Computed values

- monoclinic IrCo₂Ni₂ (space group C2/m, no. 12): PET-OMat-S (machine-learned potential) formation energy 0.0 eV/atom
- monoclinic Si (silicon) (space group C2/m, no. 12), +3.6% biaxial strain in the (010) plane: WC calculated smallest direct gap 0.888 eV [expt.: unstrained Si (Fd-3m): smallest direct gap = 3.4 eV (298 K, at Γ)]
- triclinic TiSnSe₄O₁₂ (space group P-1, no. 2): HSE06+BSE binding energy of the lowest direct exciton 1.103 eV, energy of the lowest bright exciton 3.510 eV, refractive index at 589 nm with excitons 2.115
- orthorhombic Hf₃ScGe₄Sb₄ (space group Pmm2, no. 25): PET-OMat-S (machine-learned potential) energy relative to the I4mm order 1.312 meV/atom
- tetragonal TaRe₂Ga (space group P4/mmm, no. 123), on the lattice of TaMn2Ga: WC density of states within about 0.2 eV of the Fermi level 0.678 states/eV per atom, mean Fermi velocity 5.305 10⁵ m/s
- LiAsO2 (space group P4/nmm): TPSS hole mass (harmonic mean over directions) 0.430 m_e, median energy of the optical transitions 3.816 eV
- CaPbAl2O5 (space group Cm): HSE06 calculated smallest direct gap 3.323 eV, median energy of the optical transitions 8.234 eV
- trigonal Sn₃HfS₃Se₅ (space group P3m1, no. 156): HSEsol calculated band gap 1.3 eV
- trigonal Al₃VC₂P₂ (space group P-3m1, no. 164): r2SCAN volume 12 Å³/atom
- Na2CuAsO4 (space group P1), on the lattice of Ag2CuAsO4: PBEsol electron effective mass 0.57 m_e
- triclinic C₅₄H₅₈Sn₂ (space group P-1, no. 2): HSE06+D3(BJ) (remark: doubtful) electron effective mass 1.26 m_e
- NbFeGa5 (space group P4/mmm): PBEsol formation energy -0.2 eV/atom